Computed values

formula & space group & case & theory & remark & isotropic hf interaction constant a of ⁶⁹Ga [MHz] & axial hyperfine coupling constant b of ⁶⁹Ga (with A∥ = a + 2b) [MHz] \\
\hline
wurtzite GaN & #186 & Li replacing Ga adjacent to Mn replacing Ga, charge -2, spin 2, about Cs symmetry, nucleus: Ga with 4 N at 1.93 to 1.96 Å, 3.23 Å from the atom with the most spin, mean of 2 alike & HSE06 & the isotropic part lacks core polarization & 12.4 & 0.72 \\